crystal	case	functional	remark	atoms-in-molecules (AIM) charge on Al in the ground state [e]	Bader atomic charge q(Al) in the core-hole final state, hole charge counted [e]
amorphous Al₂O₃ bearing 7.2 fluorine atoms per square nanometer	surface Al atom (bonded to F and 3 O, and to 2 F of the adsorbate; 3.4 Å below the adsorbate-free surface's top heavy atom) beside intact adsorbed SiF4, 0.90 nm⁻² coverage	r2SCAN on r2SCAN+rVV10 geometries	one small patch, and a learned potential made the glass; the surface is metastable, as it has a lower form; at best metastable, as a reacted form is lower; a bond of the surface opens	2.53	3.04